DFT results

amorphous HfO2 with 6.7 OH per nm², reaction O-H* + B2H6 → O-B2H5* + H2, 1.19 nm² cell, gas at 10 Pa by transition-state theory on optB88-vdW//r²SCAN+rVV10 (remark: not checked against measurements; one patch of a glass that a learned potential made; other bonds change too) => log10 k_des (k_des in s⁻¹) for the gaseous product at 250 °C 13.0
a-SiO2 with an OH site density of 4.1 sites/nm², reaction O-H* + Ru(EtCp)2 → O-Ru(EtCp)* + EtCpH (Ru(EtCp)2 = bis(ethylcyclopentadienyl)ruthenium) at a full inhibitor layer of (3-aminopropyl)triethoxysilane (bound by APTES + H* → SiC7H18NO2* + C2H6O; 1.4 per nm²), less one molecule per cell,, 1.45 nm² supercell, gas pressure 10 Pa by transition-state theory on optB88-vdW//r²SCAN+rVV10 (remark: not checked against measurements; one patch of a glass that a learned potential made; the slab has a lower form; with estimated vibrations) => log10 k_des (k_des in s⁻¹) for the gaseous product at 250 °C 6.0, log10 of the reactive sticking coefficient at 250 °C -16.0